First-principles data

Ni₈Fe₂Nb [C2/m]; PET-OMat-S (machine-learned potential); frequency of the lowest Γ-point optical mode (negative values denote imaginary frequencies): 135.0 cm^-1
BaGeV₂O₈ [P3̄m1]; CHGNet 0.3.0 (machine-learned potential); frequency of the lowest Γ-point optical mode (negative values denote imaginary frequencies): -59.77 cm^-1
Mn₄Y₃Ge₄ [Immm]; PET-OMat-S (machine-learned potential); frequency of the lowest Γ-point optical mode (negative values denote imaginary frequencies): 90.05 cm^-1
ordered Cd₀.₈Mg₀.₂S₀.₈Te₀.₂ [Imm2]; GGA-PBEsol; frequency of the lowest Γ-point optical mode (negative values denote imaginary frequencies): 32.31 cm^-1
Sn₂Sc₂Ba₂O [I4/mmm]; MACE-MPA-0 (machine-learned potential); frequency of the lowest Γ-point optical mode (negative values denote imaginary frequencies): 65.83 cm^-1
In₂BaO₄ [I4/mmm]; MACE-MPA-0+D3(BJ) (machine-learned potential); frequency of the lowest Γ-point optical mode (negative values denote imaginary frequencies): -103.6 cm^-1
Ca3Nb2O8 [R-3m]; MACE-MPA-0 (machine-learned potential); frequency of the lowest Γ-point optical mode (negative values denote imaginary frequencies): -54.10 cm^-1
AlGa₂As₂P [P3m1]; GAM; frequency of the lowest Γ-point optical mode (negative values denote imaginary frequencies): 45.39 cm^-1
C₈H₅NiS₅ [P2₁], pressurized to 6 GPa; rVV10; frequency of the lowest Γ-point optical mode (negative values denote imaginary frequencies): 36.56 cm^-1
CuAg₂Co₂ [R3m]; EAM (force field); frequency of the lowest Γ-point optical mode (negative values denote imaginary frequencies): 53.09 cm^-1
ordered Ba₀.₅Sr₀.₅Al₂O₄ [P3̄1m]; SevenNet-l3i5 (machine-learned potential); frequency of the lowest Γ-point optical mode (negative values denote imaginary frequencies): 80.71 cm^-1
MgZnHg4S2Se4 [Cm]; PET-OMat-S (machine-learned potential); frequency of the lowest Γ-point optical mode (negative values denote imaginary frequencies): 22.94 cm^-1
Li2GeBr4 [I4/mmm]; PET-MAD-S 1.6 (machine-learned potential); frequency of the lowest Γ-point optical mode (negative values denote imaginary frequencies): -166.1 cm^-1
AuVTi₂ [Ama2]; GGA-PBEsol; frequency of the lowest Γ-point optical mode (negative values denote imaginary frequencies): 101.0 cm^-1
rock-salt LuBi [Fm-3m], -0.5% uniaxial strain along [001]; rev-vdW-DF2 (remark: doubtful: the pseudopotential, basis or grid may have caused an error); frequency of the lowest Γ-point optical mode (negative values denote imaginary frequencies): 116.1 cm^-1
Cu₃ScP₂ [P3̄m1]; HSE; frequency of the lowest Γ-point optical mode (negative values denote imaginary frequencies): 65.37 cm^-1
Pd₃AuY₂ [P4mm]; SevenNet-0 (machine-learned potential); frequency of the lowest Γ-point optical mode (negative values denote imaginary frequencies): 46.59 cm^-1
Pt₅ScAs [P4/mmm]; GGA-PBEsol; frequency of the lowest Γ-point optical mode (negative values denote imaginary frequencies): 84.45 cm^-1
HgZn3S2Se2 [Pmm2]; PET-MAD-S 1.6 (machine-learned potential); frequency of the lowest Γ-point optical mode (negative values denote imaginary frequencies): 24.67 cm^-1
Nb4Ag [Fmmm]; MACE-MPA-0 (machine-learned potential); frequency of the lowest Γ-point optical mode (negative values denote imaginary frequencies): 58.64 cm^-1
LSAO (SrLaAlO₄) [I4mm]; r²SCAN; frequency of the lowest Γ-point optical mode (negative values denote imaginary frequencies): 122.7 cm^-1; average electronic part of the relative permittivity: 4.008; long-wavelength index of refraction (isotropic average): 2.002; ne − no: 0.017; vs lab value: SrLaAlO4 (I4/mmm): refractive index = 1.9663 (at 589 nm, middle principal value); SrLaAlO4 (tetragonal, I4/mmm): electronic permittivity = 4.2 (along a, infrared reflectance)
Bi₂SbS₄ [Imma]; LDA (remark: doubtful: it relaxed to a cell whose proportions differ from the given one's by over 8%); frequency of the lowest Γ-point optical mode (negative values denote imaginary frequencies): -90.28 cm^-1
Al₆Ni₄RhIr [I4mm]; GGA-PBEsol; frequency of the lowest Γ-point optical mode (negative values denote imaginary frequencies): 114.8 cm^-1
C₁₄H₁₄B₂N₂O₁₂Pt [P1̄], pressurized to 6 GPa; rVV10 (remark: doubtful: the cell isn't fully relaxed); frequency of the lowest Γ-point optical mode (negative values denote imaginary frequencies): 48.58 cm^-1
rhenium(VI) oxide (ReO₃) [P6/mmm], in the WO₃ lattice; HSE; frequency of the lowest Γ-point optical mode (negative values denote imaginary frequencies): 79.19 cm^-1
Pb₇Nb₁₀ [P3̄1m]; PET-MAD-S 1.6 (machine-learned potential); frequency of the lowest Γ-point optical mode (negative values denote imaginary frequencies): 34.54 cm^-1
ordered Cs₁.₅Li₀.₅PdH₂ [Amm2]; PET-MAD-S 1.6+D3(BJ) (machine-learned potential); frequency of the lowest Γ-point optical mode (negative values denote imaginary frequencies): -195.2 cm^-1
ZrAl₂BaO₆ [P4/mmm]; SevenNet-0 (machine-learned potential); frequency of the lowest Γ-point optical mode (negative values denote imaginary frequencies): -244.2 cm^-1
C₁₄H₉I [Pnma], pressurized to 3 GPa; HSE06+D3(BJ); frequency of the lowest Γ-point optical mode (negative values denote imaginary frequencies): 23.72 cm^-1
RhCaCl₆ [R3̄]; SevenNet-l3i5 (machine-learned potential); frequency of the lowest Γ-point optical mode (negative values denote imaginary frequencies): 79.93 cm^-1
AuCd₆ [R3̄]; GGA-PBEsol; frequency of the lowest Γ-point optical mode (negative values denote imaginary frequencies): 38.43 cm^-1
arsenous chloride (AsCl₃) [R3̄], pressurized to 3 GPa; r²SCAN+D3(BJ); frequency of the lowest Γ-point optical mode (negative values denote imaginary frequencies): 71.37 cm^-1